First-principles data

| Crystal | Case | Functional | Wiberg bond order between vanadium and the ligand's alcohol oxygen | Minimum WBI of the V–O bonds to the ligand's carboxyl donor atoms | V–O(ligand carboxyl) Wiberg bond order (max.) | Wiberg bond index (WBI) of the V–oxo bond | Wiberg index W_V–OH | Wiberg bond order between V and coordinated water |
|---|---|---|---|---|---|---|---|---|
| aqueous [VO(C$_6$H$_5$O$_7$)(OH)(H$_2$O)]⁻ ion | distorted octahedral, singlet, ligand bound by 1 alcohol O and 2 carboxyl O, protonated at carboxyl O; ligand, in any protonation state: citrate | ωB97M-V/SMD//B3LYP-D4 with no outer waters | 0.91 | 0.17 | 0.45 | 2.06 | 0.91 | 0.30 |